HfZrCu₂Ga₂ (space group P3̄m1) was studied in MGGAC, where its theoretical band gap equals 0.00 eV.

Within SOGGA11, TaIr3Al2 (space group P63/mmc) is found to have a theoretical band gap of 0.00 eV.

Within HSE03, MgIn₂Se₄ (space group R3̄m) is found to have a theoretical band gap of 1.16 eV.

Within HSE06 hybrid DFT, W₃CrO₁₂ (space group Cm) (under an applied pressure of 20 GPa) is found to have a theoretical band gap of 2.16 eV.

Within HSE06 hybrid DFT, CdAuF₅ (space group P1̄) (-2.25% isotropic strain within the (001) plane) is found to have a theoretical band gap of 4.24 eV.

Within LDA (VWN), VNbWRu₃ (space group P4mm) is found to have a theoretical band gap of 0.00 eV.

Within AK13, Cs₂Pb₂STe₂ (space group C2/m) is found to have a theoretical band gap of 1.86 eV.

Hf₂Mn₄Al₃ (space group P3̄m1) was studied in vdW-DF-C09, where its theoretical band gap equals 0.00 eV.